Calculated properties

According to DFT-PBEsol, trigonal Zr$_3$Al$_3$Si$_2$C$_4$ (space group No. 164) has a lowest Γ-point phonon frequency excluding acoustic modes (imaginary reported as negative) of 21.44 cm^-1.
According to r²SCAN+rVV10, tetragonal W$_4$MoAl (space group No. 123) has a density of electronic states g(E) within roughly 0.2 eV on either side of the Fermi level of 0.907 states/eV per atom.